DFT results

Formula, Space group, Case, Theory, Result
MoSeTe, P63mc, "sheet, 2 layers", r2SCAN+D3(BJ), cleavage energy 0.51 J/m2
AgBSe₂, -, "neutral Ag-site vacancy in a sheet, supercell size: 32 atoms", DFT-PBEsol, work function 5.61 eV
monoclinic RhY₂Si₂, "C2/m, No. 12", "(0 1 0) slab, 8.3 Å slab", DFT (r2SCAN), work function 3.78 eV
LaNb2Al4, I4/mmm, -, DFT-PBEsol, B_0 108 GPa